{"compound": "single MoS2 sheet", "system": "one impact of a neutral 5 eV O atom, 0° incidence, targeted 0.1 Å from the highest Mo, straight-line path 1.77 Å from one top-layer S atom and 1.80 Å from another, 0 K slab, z positive into the surface from the host's highest atom", "method": "r²SCAN molecular dynamics", "remark": "one trajectory, not a mean", "depth of the projectile (at 73.6 fs) [Å]": -0.53, "depth of the projectile (at 94.7 fs) [Å]": -0.80, "depth of the projectile (at 220 fs) [Å]": -1.56, "depth of the projectile (at 303 fs) [Å]": -1.16, "depth of the projectile (at 410.3 fs) [Å]": -1.98, "depth of the projectile (at 564.8 fs) [Å]": -1.73}
{"compound": "Si(100)-(2×1), with one F on each dimer atom", "system": "one impact of a neutral 50 eV Ar atom, incident along the normal, aimed at a point 0.1 Å from the middle of the widest gap between the top atoms, on a line that passes 1.89 Å from Si 1.2 Å below the top and 0.15 Å from Si 2.5 Å below the top, slab at 0 K, at the moment of the greatest force on the projectile", "method": "r²SCAN molecular dynamics", "remark": "the slab is thin for this impact; one trajectory, not a mean", "depth of the projectile (below the host's highest atom, negative above it) [Å]": 1.26}
{"compound": "rearranged form of amorphous Si3N4 with F and NH", "system": "one impact of a neutral 25 eV He atom, incident along the normal, aimed at a point 0.1 Å from the highest Si atom, on a line that passes 0.69 Å from F 0.6 Å above the top and 0.10 Å from Si 0.8 Å below the top, slab at 0 K, depths below the host's highest atom, negative above it", "method": "r²SCAN molecular dynamics", "remark": "one trajectory, not a mean; a learned potential made the glass", "depth of the projectile (at 0.4 fs) [Å]": -3.37, "depth of the projectile (at 2.2 fs) [Å]": -2.72, "depth of the projectile (at 4.1 fs) [Å]": -2.07, "depth of the projectile (at 6.1 fs) [Å]": -1.43, "depth of the projectile (at 7.1 fs) [Å]": -1.19, "depth of the projectile (at 8.7 fs) [Å]": -0.91}
{"compound": "bare (100)-oriented TiN surface", "system": "one impact of a neutral 5 eV H atom, θ = 0°, impact parameters 1.08 Å to the topmost N and 1.12 Å to Ti 0.2 Å below the top, T = 0 K, depth z positive into the slab from the highest host atom, z < 0 above it", "method": "r²SCAN molecular dynamics", "remark": "one trajectory, not a mean; leaves out the loss to the electrons, which may be larger", "depth of the projectile (at 13 fs) [Å]": -0.09, "depth of the projectile (at 15.2 fs) [Å]": -0.31, "depth of the projectile (at 19.7 fs) [Å]": -1.37, "depth of the projectile (at 22 fs) [Å]": -1.90, "depth of the projectile (at 24.3 fs) [Å]": -2.45, "depth of the projectile (at 28.9 fs) [Å]": -3.53}